Calculated properties

With r²SCAN+rVV10, we obtain for the etch step (*Si)2(*SiH)SiH + HF(g) → (*Si)2(*SiH)SiF + H2(g) (HF replacing H) on Si(100)-(2×1), with one H on each dimer atom (1.18 nm² cell) (remark: not checked against measurements) an adsorption energy before reaction (negative if bound) of -0.23 eV, a reaction energy (from the separated reactants to the separated products) of -1.02 eV, a reaction energy (from the separated reactants to the adsorbed products, before desorption) of -1.07 eV and a desorption energy of the gaseous product of 0.04 eV.

With RPBE//rev-vdW-DF2, we obtain for the reaction CpH* → (Cp)* + H* on Al/Ni-terminated NiAl(110) precovered with 6.4 Al(CH3) per nm² (0.94 nm² cell) (remark: not checked against measurements) a reaction energy (each species adsorbed separately) of 1.35 eV.

With HSE06-D3(BJ)//r²SCAN+rVV10, we obtain for the etch reaction LaF3(s) + DME(g) → LaF3(DME)(g) (DME = 1,2-dimethoxyethane) of bulk LaF₃ crystal [P-3c1] (remark: only r2SCAN+rVV10 has a lab check's verdict) an overall reaction energy per atom removed of 2.98 eV.

Calculations on a surface Si atom (bonded to H, Si and 4 Ti; level with the adsorbate-free surface's top heavy atom) beside reacted AsH3 (split into AsH2 (on Si and Ti) and H (on Si and Ti)) on clean C54 TiSi₂(001) surface (coverage = 0.64/nm2) with r²SCAN ΔSCF on r²SCAN+rVV10 geometries (remark: its lab check passed, but had no case like this; the thin slab distorts; the surface is metastable, as it has a lower form; other products may be lower) yield a core-level Si 2p3/2 binding energy (from the Fermi level, calibrated to one measured line) of 99.46 eV, a core-level Si 2p3/2 binding-energy shift (relative to the substrate's own line) of 0.48 eV, an initial-state part of the Si 2p3/2 shift (relative to the substrate's own line) of 0.58 eV and a final-state (screening) part of the Si 2p3/2 shift (relative to the substrate's own line) of -0.10 eV.